- Ta2WReP4 in P-6m2: hybrid DFT (HSE06) calculated electronic band gap 0.0 eV
- AlCs2ScTe4 in C2: hybrid DFT (HSE06) calculated electronic band gap 2.8 eV
- ZnAlSbTe in R3m: DFT (LDA) me* 0.10 m0
- Co2RuSn in Fm-3m: HSE12s net magnetic moment μ 1.5 μB/atom
- Li2ZnSi in F-43m: mTASK hole conductivity effective mass (directional harmonic mean) 0.126 m0
- KCa2InBr6 in R3: DFT (r2SCAN) lowest zone-center optical phonon frequency (negative if imaginary) 34.59 1/cm, average electronic part of the relative permittivity 3.183, direction-averaged n(0) 1.784, ne − no -0.028
- CaLa2Pt3 in P4/mmm: DFT (r2SCAN) unit-cell edge length a 3.606 Å, unit-cell edge length c 10.78 Å, ρ 10.69 g/cm³, nearest-neighbor distance averaged over all atoms 3.097 Å, average nearest-neighbor distance around Pt (CN = 8) 3.120 Å
- Mg3S3Se2Zn2 in Cm: BLYP me* 0.19 m0